| Crystal | System | Method | Remark | ²⁷Al principal hyperfine constant A$_{ii}$ (smallest in magnitude) [MHz] | ²⁷Al principal hyperfine constant A$_{ii}$ (middle in magnitude) [MHz] | Largest-magnitude principal component of A(²⁷Al) [MHz] |
|---|---|---|---|---|---|---|
| w-AlN | Li$_{Al}$–Va$_{N}$, charge +2, spin 1/2, about Cs symmetry, nucleus: Al with 4 N at 1.89 to 1.90 Å, 2.87 Å from the atom with the most spin | HSE06 hybrid DFT | the isotropic part lacks core polarization | 7.68 | 7.68 | 8.97 |
| alpha-Al$_{2}$O$_{3}$ | Na$_{Al}$ defect, charge 0, spin 1, about C1 symmetry, nucleus: Al with 6 O at 1.81 to 2.02 Å, 1.88 Å from the atom with the most spin, mean of 2 alike | HSE06 hybrid DFT | the isotropic part lacks core polarization | -12.4 | -13.8 | -14.0 |